Computed values

ruthenium [P63/mmc], slip by 1/3[-12-10] on the (10-10) plane, 3% tensile strain normal to the plane, including the work done against the constant normal stress | r2SCAN (remark: not checked against measurements) | unstable stacking fault energy (also relaxed sideways) 877 mJ/m² | fraction of the slip at the energy's maximum (also relaxed sideways) 0.34
titanium aluminide [P4/mmm], slip by 1/6[11-2] on the (111) plane, ε_xx = ε_yy = −2%, with x and y in the plane | LDA on r2SCAN geometries (remark: not checked against measurements) | unstable stacking fault energy (relaxed only along the normal) 316 mJ/m² | fault energy after the whole slip (relaxed only along the normal) 194 mJ/m²
aluminum arsenide [F-43m], slip by 1/6[11-2] on the (111) plane, glide set, n = 10×10²⁰ cm⁻³ | LDA on r2SCAN geometries (remark: not checked against measurements) | unstable stacking fault energy (relaxed only along the normal) 1319 mJ/m² | fault energy after the whole slip (relaxed only along the normal) 47.6 mJ/m²
GaN [P63mc], slip by 1/3[1-100] on (0001), in the glide set, with 2×10²⁰ free electrons per cm³ | HSE06 on r2SCAN geometries (remark: not checked against measurements) | unstable stacking fault energy (relaxed only along the normal) 1935 mJ/m² | fault energy after the whole slip (relaxed only along the normal) 67.5 mJ/m²